Within optB88-vdW//rev-vdW-DF2, Al–ligand bond scission on Al-terminated Ni2Al3(10-11) (Al(CH3CH(CH2)CH3)F2* → AlF2* + CH3CH(CH2)CH3*) (remark: this method puts whole depositions too far uphill) is found to have a surface reaction energy ΔE, each adsorbate in its own cell of 0.34 eV.
the reaction Rh(CH2CHCHCH2)(Cp)* + H* → Rh(CH2CHCHCH2)* + CpH* on Rh(100) was studied in optB88-vdW//rev-vdW-DF2 (remark: this method puts whole depositions too far uphill; an adsorbate's ring lies on the surface, and has nearly left its metal), where its surface reaction energy ΔE, each adsorbate in its own cell equals -0.18 eV.
Within optB88-vdW//rev-vdW-DF2, the reaction SiH3CH3* → SiH2CH3* + H* on Si-terminated tetragonal MoSi2(112) precovered with 3.6 (Cp) per nm² (lateral cell area: 1.65 nm²) (remark: not checked against measurements; the layer rearranges into a higher form than its reference, and a lower one may exist; the search may have missed a lower arrangement of the layer) is found to have a surface reaction energy ΔE, each adsorbate in its own cell of 0.17 eV.
the reaction HfCpNCl2* → HfCpNCl* + Cl* on Hf/N-terminated HfN(100) was studied in optB88-vdW//rev-vdW-DF2 (remark: this method puts whole depositions too far uphill), where its surface reaction energy ΔE, each adsorbate in its own cell equals -0.23 eV.
the reaction Cu(CF3C(O)CC(CF3)O)(hfac)* → Cu(hfac)* + CF3C(O)CC(CF3)O* on Al/Cu-terminated θ-CuAl2(101) (hfac: hexafluoroacetylacetonate) was studied in rev-vdW-DF2 (remark: this method puts whole depositions too far uphill; the surface itself rearranges), where its surface reaction energy ΔE, each adsorbate in its own cell equals -1.72 eV.
Within rev-vdW-DF2, the reaction Ir(EtCp)(chd)* + O* → Ir(chd)* + cyclo[C(CH2CH3)(O)CHCHCHCH]* on Ir(100) (chd: 1,3-cyclohexadiene) (remark: this method puts whole depositions too far uphill; an adsorbed state has a lower form, perhaps behind a barrier) is found to have a surface reaction energy ΔE, each adsorbate in its own cell of -3.45 eV.
the reaction Al(CH3)3Cl* + ZrCpCl2* → Zr(CH3)CpCl2* + Al(CH3)2Cl* on Al-terminated D023-ZrAl3(110) was studied in r²SCAN+rVV10//rev-vdW-DF2 (remark: this method puts whole depositions too far uphill), where its surface reaction energy ΔE, each adsorbate in its own cell equals -0.29 eV.
Within RPBE//rev-vdW-DF2, CH3NC(CH3)NCH2 loss from adsorbed Cu(CH3NC(CH3)NCH2) to give Cu* + CH3NC(CH3)NCH2* on Al/Cu-terminated η2-CuAl(001) (b < c < a setting) (remark: this method puts whole depositions too far uphill) is found to have a surface reaction energy ΔE, each adsorbate in its own cell of -0.32 eV.
Within rev-vdW-DF2, the reaction CH3OH* → CH3O* + H* on Ru(0001) precovered with 1.3 dmpd per nm² (1.59 nm² cell, dmpd: 2,4-dimethylpentadienyl) (remark: not checked against measurements) is found to have a surface reaction energy ΔE, each adsorbate in its own cell of -0.62 eV.
the reaction iPr-dad* → 2 CH3CH(CH3)NCH* on Al-terminated NiAl(100) (iPr-dad: 1,4-diisopropyl-1,4-diazabutadiene) was studied in RPBE//rev-vdW-DF2 (remark: not checked against measurements), where its surface reaction energy ΔE, each adsorbate in its own cell equals -1.03 eV.
Si2H6* + F* → SiH3SiH2* + HF* on Mo(110) (7.1 F/nm² precoverage) (lateral cell area: 1.12 nm²) was studied in rev-vdW-DF2 (remark: not checked against measurements; the layer rearranges into a higher form than its reference, and a lower one may exist; an adsorbate has partly split; an adsorbed state may be short-lived; it may split as it lands), where its surface reaction energy ΔE, each adsorbate in its own cell equals 1.07 eV.
Within optB88-vdW//rev-vdW-DF2, RuO(OH)* + H* → RuO* + H2O* on RuAl(110) (Al/Ru termination) (remark: this method puts whole depositions too far uphill) is found to have a surface reaction energy ΔE, each adsorbate in its own cell of 1.27 eV.